Computed values

* W at the Σ27 (115)[1-10] symmetric tilt grain boundary in fcc Cu, substituting for Cu 2.6 Å from the boundary plane, one solute atom per 1.00 nm²: r2SCAN meta-GGA (remark: this method missed its lab check) segregation energy from a substitutional site in bulk Cu (negative if bound) -0.05 eV